First-principles data

Formula; System; Theory; Remark; Result
amorphous Ga2O3; H on metal at an O vacancy holding two H (charge +2); r2SCAN meta-GGA; "such values missed their lab check, which had only other elements; a learned potential made the glass"; "absolute ²H quadrupole coupling constant C_Q, averaged over 8 sites 0.073 MHz; magnitude of the ²H NQCC C_Q, lowest of 8 sites 0.058 MHz; max abs(C_Q) for ²H over 8 sites 0.098 MHz; SD (1σ) of abs(C_Q) for ²H over 8 sites 0.015 MHz"
amorphous oxide of In and Ga in the atomic ratio 1:5; "H on metal at an O vacancy holding one H (charge -1; with two electrons trapped on metals)"; r2SCAN meta-GGA; "such values missed their lab check, which had only other elements; a learned potential made the glass; some sites may ionize in a larger cell; some sites aren't minima in HSE06; some sites include a lasting rearrangement of the glass; most sites are probably less stable than at charge +1"; mean abs(C_Q) of ²H over 8 sites coordinated by 1 In and 1 Ga 0.071 MHz